Simulation summary

Q: What does r2SCAN+rVV10 give for monoclinic TlAl<sub>2</sub>SbO<sub>6</sub> [C2/m, #12]?
A: The shear modulus is 35.3 GPa and the Young's modulus is 91.8 GPa.

Task: estimate the r2SCAN+rVV10 result for LuOF [P42/mmc].
Answer: calculated band gap 5.42 eV

Task: estimate the GGA-PBE result for CaY2O4 [Fd-3m].
Answer: formation energy -3.36 eV/atom

Task: estimate the optB86b-vdW result for monoclinic BiCdSe<sub>2</sub>I [C2/m, #12].
Answer: calculated band gap 1.26 eV

Task: estimate the r2SCAN+D4 result for PCl5 [C2/m].
Answer: magnetic moment 0.00 μB/atom

Task: estimate the r²SCAN result for trigonal La<sub>4</sub>Cr<sub>3</sub>Ru<sub>3</sub>O<sub>18</sub> [P-3, #147].
Answer: magnetic moment 0.00 μB/atom

Task: estimate the r²SCAN result for monoclinic LaYBeO<sub>4</sub> [P2<sub>1</sub>/c, #14].
Answer: density 6.12 g/cm³, energy above competing phases 27 meV/atom and cohesive energy 6.84 eV/atom

Task: estimate the r2SCAN+rVV10 result for triclinic (Se<sub>8</sub>)(SCl<sub>2</sub>)<sub>2</sub> [P1, #1].
Answer: volume 28.3 Å³/atom